First-principles data

Compound & Theory & Remark & Result \\
\hline
antimonene/SnS vdW heterojunction & HSE06 with r2SCAN's spin-orbit shift & - & calculated energy gap of SnS 2.126 eV; calculated energy gap of antimonene 1.466 eV \\
Lu in contact with GaSb (110) & r2SCAN with HSE06 band edges & this method failed a lab check: a barrier's change between two contacts on one III–V crystal; this method failed a lab check: a barrier's change between two nitrides or other such compounds on Si or Ge & electron injection barrier 0.11 eV; hole injection barrier 0.42 eV \\